{"formula": "KNaSmTaO5", "sg": "P4/nmm, no. 129", "case": "Ag-on-Na substitution (Ag_Na), 1 out of 4", "xc": "PBEsol", "total spin magnetic moment of the cell [μB]": 20, "maximum local spin moment [μB]": 5.000}
{"formula": "Ba2CuWO6", "sg": "I4/mmm, no. 139", "case": "neutral Ba vacancy (V_Ba), 30-site supercell", "xc": "r2SCAN+D3(BJ)", "remark": "doubtful: the moment doesn't fit the electron count, so bands are partly filled on this k-mesh", "total spin magnetic moment of the cell [μB]": 4.68, "maximum local spin moment [μB]": 0.918}
{"formula": "WMoSSe3", "sg": "Pmm2, no. 25", "case": "Sb-on-S substitution (Sb_S), 1 out of 8", "xc": "r2SCAN+D3(BJ)", "remark": "doubtful", "total spin magnetic moment of the cell [μB]": 0.250, "maximum local spin moment [μB]": 0.049}
{"formula": "W2SeTe3", "sg": "P-3m1", "case": "P substituting for Se, 1 in 8", "xc": "r2SCAN+rVV10", "remark": "doubtful: the moment doesn't fit the electron count, so bands are partly filled on this k-mesh", "total spin magnetic moment of the cell [μB]": 0.556, "maximum local spin moment [μB]": 0.112}
{"formula": "fluorite plutonium dioxide", "case": "neutral interstitial O (O_i), 24-site supercell", "xc": "PBEsol", "total spin magnetic moment of the cell [μB]": 30, "maximum local spin moment [μB]": 3.651}
{"formula": "SrZrGe2O7", "sg": "C2, no. 5", "case": "Ga-on-Ge substitution (Ga_Ge), 1 out of 6", "xc": "r²SCAN", "total spin magnetic moment of the cell [μB]": 1, "maximum local spin moment [μB]": 0.704}
{"formula": "perovskite YGaO3", "sg": "Pnma, no. 62", "case": "Ti-on-Y substitution (Ti_Y), 1 out of 8", "xc": "PBEsol", "total spin magnetic moment of the cell [μB]": 1, "maximum local spin moment [μB]": 0.778}
{"formula": "LiZnCl3", "sg": "Cmc21", "case": "Cu substituting for Zn, 1 in 6", "xc": "r2SCAN+D4", "total spin magnetic moment of the cell [μB]": 1, "maximum local spin moment [μB]": 0.598}
{"formula": "B20 cobalt monosilicide", "case": "vanadium-on-Co substitution, 1 out of 16", "xc": "PBEsol", "total spin magnetic moment of the cell [μB]": 1.949, "maximum local spin moment [μB]": 0.706}
{"formula": "BaSi2", "sg": "P4332", "case": "Co substituting for Si, 1 in 32", "xc": "r2SCAN+rVV10", "total spin magnetic moment of the cell [μB]": 1, "maximum local spin moment [μB]": 1.190}
{"formula": "zirconium diselenide", "sg": "P6_3mc, no. 186", "case": "Sb-on-Se substitution (Sb_Se) (site 2 of 2), 1 out of 16", "xc": "rev-vdW-DF2", "remark": "doubtful", "total spin magnetic moment of the cell [μB]": 0.446, "maximum local spin moment [μB]": 0.086}
{"formula": "PbFAt", "case": "Ag-on-Pb substitution (Ag_Pb) in a sheet, 1 out of 8", "xc": "r²SCAN", "remark": "doubtful", "total spin magnetic moment of the cell [μB]": 0.111, "maximum local spin moment [μB]": 0.021}
{"formula": "Na3LuCl6", "sg": "R-3, no. 148", "case": "neutral interstitial Cl (Cl_i), 30-site supercell", "xc": "AM05", "total spin magnetic moment of the cell [μB]": 1, "maximum local spin moment [μB]": 0.350}
{"formula": "NpSeO5", "case": "Sc-on-Np substitution (Sc_Np) in a sheet, 1 out of 4", "xc": "LDA+U", "total spin magnetic moment of the cell [μB]": 0.000, "maximum local spin moment [μB]": 0.000}
{"formula": "orthorhombic copper germanium selenide", "case": "Co-on-Cu substitution (Co_Cu), 25% Co-doped", "xc": "HSE06", "total spin magnetic moment of the cell [μB]": 2.521, "maximum local spin moment [μB]": 2.390}
{"formula": "LiSc2RuO6", "sg": "P2_1/c, no. 14", "case": "Zr-on-Sc substitution (Zr_Sc), 1 out of 8", "xc": "PBEsol", "remark": "not the ground state", "total spin magnetic moment of the cell [μB]": 11, "maximum local spin moment [μB]": 1.533}